NaInSe2 (R-3m, rhombohedral), uniaxial strain ε = +2.4% along [1-100] by HSE06@PBE => computed lowest direct band-gap energy E_dir 1.965 eV
In3AlP2As2 (Pmm2, orthorhombic), +3% biaxial strain in (001), no Poisson relaxation by DFT-PBE => ⟨dNN⟩ 2.598 Å, shortest In–neighbor distance in the first coordination shell 2.632 Å, largest In–ligand distance in the first coordination shell 2.700 Å
Ba2Pd4PGe3 (P4mm, tetragonal) by DFT-PBE => cell volume per atom 21.3 A^3/atom
In3GaP2As2 (Amm2, orthorhombic) by HSE06@PBE => computed energy gap 0.79 eV
Nb3Pt2Al7 (Fmmm, orthorhombic) by LDA (VWN) => near-Fermi-level density of states (DOS, window half-width ≈ 0.4 eV) 0.703 states/eV per atom
Li2PNO2 (Cmc21) by DFT-PBE => hole effective mass (harmonic mean over directions) 4.949 m_e
TiNbC2 (P4/mmm, tetragonal) by DFT-PBEsol (remark: without LO-TO splitting) => highest Γ-point phonon frequency 622 cm⁻¹
ScBiO3 (R3c, rhombohedral) by DFT-PBE => crystallographic density Dx 7.103 g/cm^3, ⟨dNN⟩ 2.120 Å, lattice constant a 5.783 Å, length of lattice vector c 14.62 Å, mean Bi-site bond distance (CN = 6) 2.422 Å
PbSi2N4 (I-42d, tetragonal), lattice parameters set to GeSi2N4 values by HSE06@PBE => computed energy gap 2.93 eV
CdN2 (I4/mmm, tetragonal) by DFT (LDA) => ΔHf 0.49 eV per atom
TiWAgCu (P4mm, tetragonal) by DFT (LDA) => near-Fermi-level density of states (DOS, window half-width ≈ 0.2 eV) 0.995 states/eV per atom, mean carrier speed at the Fermi energy 2.655 10⁵ m/s
MgGeZn2O4 (Cm, monoclinic), lattice parameters set to MgCdZn2O4 values by DFT-PBEsol => computed energy gap 1.48 eV